Calculated properties

| formula | functional | remark | substitutional chlorine energy relative to the most stable chlorine state there [eV] | energy of the Cl interstitial/interstitialcy relative to the lowest-energy Cl configuration there [eV] |
|---|---|---|---|---|
| bulk diffusion of Cl in Mo | GGA-PBEsol | the same calculation in r2SCAN missed its lab check | 0.00 | 3.10 |